First-principles data

Compound	Symmetry	Method	Remark	Result
AuPdCaBa	R3m	r2SCAN meta-GGA	-	N(E_F) with SOC 0.47 per eV per atom
C22H12Cl2	P2_1/c	r²SCAN+rVV10	-	hole effective mass along b 0.98 m0; m_h* along a 13 m0
In2CdPbCl6	P4mm	r²SCAN+rVV10	-	6s orbital population per Pb atom (occupied states) 2.0; centre of gravity of the occupied Pb 6s states with respect to the top of the valence band -6.17 eV; 6p orbital population per Pb atom (occupied states) 1.3; 4d orbital population per Cd atom (occupied states) 10; centre of gravity of the occupied Cd 4d states with respect to the top of the valence band -7.43 eV; 5s orbital population per In atom (occupied states) 2.0
Mo2TeSe3	P-6m2	r²SCAN+rVV10	-	m* of holes parallel to the (001) plane 0.65 m0
SnAgNaBr6	P312	r²SCAN+rVV10	-	mean atomic volume 30 A^3/atom
NH4PO2F2	Pnma	r²SCAN+rVV10	-	oxygen electric field gradient (V_zz) 7.84 ×10²¹ V/m²; EFG asymmetry parameter η at the O site 0.26; O quadrupolar coupling magnitude 4.85 MHz; frequency of the uppermost O NQR line 1.44 MHz
Y6Au2N	P21/c	r2SCAN meta-GGA	-	plasma energy 1.77 eV; root-mean-square Fermi velocity 2.04 ×10⁵ m/s; product of electrical resistivity ρ and carrier mean free path λ 34.1 ×10⁻¹⁶ Ω m²; lowest Drude plasma frequency 1.57 eV; largest principal value of ω_p 1.98 eV; resistivity scaling figure of merit ρλ for the best axis 26.2 ×10⁻¹⁶ Ω m²
GaInMnS4	R3m	HSE06 hybrid DFT	-	calculated band gap E_g 0.0 eV
SmK3As2S8	C2/c	r²SCAN+rVV10	-	first-neighbor distance r(As–S) 2.13 angstrom; first-neighbor distance r(Sm–S) 2.82 angstrom; first-neighbor distance r(K–S) 3.12 angstrom
BPSe4	I222	r²SCAN+rVV10	-	m_h* along a 0.86 m0; hole effective mass along [001] 1.6 m0; hole effective mass along b 1.9 m0
Al2Pd9Mg	P4/mmm	r2SCAN meta-GGA	-	first-neighbor distance r(Pd–Al) 2.70 angstrom; Pd–Pd nearest-neighbor distance 2.72 angstrom; first-neighbor distance r(Mg–Pd) 2.76 angstrom
AuRhNbTa	P4mm	r2SCAN meta-GGA	-	ε″ (interband, 3 eV) 22; ε″ (interband, 5 eV) 12
In3Mg4	I4/mmm	r2SCAN meta-GGA	-	product of resistivity and electron mean free path along the least favourable axis 14.7 ×10⁻¹⁶ Ω m²
CrCo2TlCl8	R-3	r²SCAN+U+rVV10	-	ΔE_f -1.1 eV per atom
AcRb3Sb2O6	P-3m1	HSE06 hybrid DFT	-	calculated lowest direct bandgap 4.40 eV; calculated SOC-corrected band gap 4.02 eV; calculated minimum direct band gap with spin-orbit coupling 4.34 eV
BiYCa2O6	R3	r2SCAN meta-GGA	-	mean Ca Bader volume 12.3 Å3; mean Y Bader volume 12.5 Å3; mean Bi Bader volume 12.8 Å3; mean O Bader volume 15.4 Å3
Pt6PdTa2	C2/m	r2SCAN meta-GGA	-	PDOS(E_F) of tantalum 5d orbitals per eV per atom of Ta 0.54; PDOS(E_F) of palladium 4d orbitals per eV per atom of Pd 0.33; PDOS(E_F) of platinum 5d orbitals per eV per atom of Pt 0.36
IrCoMnV	Pmmm	r2SCAN meta-GGA	-	PDOS(E_F) of vanadium 3d orbitals per eV per atom of V 1.00; PDOS(E_F) of manganese 3d orbitals per eV per atom of Mn 0.23; PDOS(E_F) of cobalt 3d orbitals per eV per atom of Co 0.17; PDOS(E_F) of iridium 5d orbitals per eV per atom of Ir 0.33
Co5Fe3	Im-3m	r2SCAN meta-GGA	metallic, and in good metals electrons carry most of the heat	bulk/shear modulus ratio 1.80; longitudinal wave speed c_L 6.44 km/s; speed of sound (transverse waves) 3.64 km/s; v_m 4.05 km/s; Debye temperature (Θ_D) 537 K; lower limit of lattice thermal conductivity 1.5 W m-1 K-1
Mo2As3	C2/m	r2SCAN meta-GGA	-	wavelength at the reflectance minimum 570 nm; reflectance at the dip 44 %
Co3Sc2Ge4	Cmce	r2SCAN meta-GGA	-	mean net atomic charge of Sc from Bader analysis 1.55 e; mean net atomic charge of Co from Bader analysis -0.38 e; mean net atomic charge of Ge from Bader analysis -0.49 e
Pt4SrSi4	I4/m	r2SCAN meta-GGA	-	ε″ (interband, 0.5 eV) 21; ε″ (interband, 0.75 eV) 8.5; ε″ (interband, 1 eV) 7.8; ε″ (interband, 1.25 eV) 8.9; ε″ (interband, 1.5 eV) 8.6; ε″ (interband, 2 eV) 9.0
InBr2	Pnna	r²SCAN with spin–orbit coupling	-	valence-band spin-splitting energy 0.00 meV; valence-band spin-splitting coefficient α 0.00 eV Å; energy separation of the spin-split conduction bands 0.00 meV; conduction-band spin-splitting constant α 0.00 eV Å
ReCs2Br5F	I4mm	r²SCAN+rVV10	-	2p orbital population per F atom (occupied states) 5.6; centre of gravity of the occupied F 2p states with respect to the top of the valence band -4.44 eV
Hg2SeS	P3m1	r²SCAN+rVV10	-	R(450 nm) 29 %; R(550 nm) 27 %; R(633 nm) 27 %; R(650 nm) 27 %
Sn3YBa	Cmcm	r2SCAN meta-GGA	-	C_abs/V of a small sphere in water (400–700 nm) 13 μm²/μm³; C_abs/V of a small sphere in water (700–1350 nm) 6.2 μm²/μm³
Ru7Nb4Ge6	Im-3m	r2SCAN meta-GGA	-	mean Nb Bader volume 13.6 Å3; mean Ru Bader volume 16.2 Å3; mean Ge Bader volume 14.8 Å3
Ga2InMgBa	I-4m2	r2SCAN meta-GGA	-	barium electric field gradient (V_zz) 5.63 ×10²¹ V/m²; EFG asymmetry parameter η at the Ba site 0.00; Ba quadrupolar coupling magnitude 32.1 MHz; frequency of the uppermost Ba NQR line 16.1 MHz; magnesium electric field gradient (V_zz) -1.19 ×10²¹ V/m²; EFG asymmetry parameter η at the Mg site 0.00
CaPt2ZnGa	I-4m2	r2SCAN meta-GGA	-	plasma energy 5.94 eV; root-mean-square Fermi velocity 8.44 ×10⁵ m/s; product of electrical resistivity ρ and carrier mean free path λ 12.3 ×10⁻¹⁶ Ω m²; lowest Drude plasma frequency 5.94 eV; largest principal value of ω_p 5.96 eV; resistivity scaling figure of merit ρλ for the best axis 12.0 ×10⁻¹⁶ Ω m²
Sn3NiCa2	Cm	r2SCAN meta-GGA	-	R(450 nm) 53 %; R(550 nm) 53 %; R(633 nm) 54 %; R(650 nm) 55 %
La8Sn5Te	I-4	r2SCAN meta-GGA	-	first-neighbor distance r(La–Sn) 3.23 angstrom; first-neighbor distance r(La–Te) 3.29 angstrom
Ru3Y2Si5	Ibam	r2SCAN meta-GGA	-	plasma energy 1.60 eV; root-mean-square Fermi velocity 3.41 ×10⁵ m/s; product of electrical resistivity ρ and carrier mean free path λ 70.0 ×10⁻¹⁶ Ω m²; lowest Drude plasma frequency 1.06 eV; largest principal value of ω_p 2.10 eV; resistivity scaling figure of merit ρλ for the best axis 45.1 ×10⁻¹⁶ Ω m²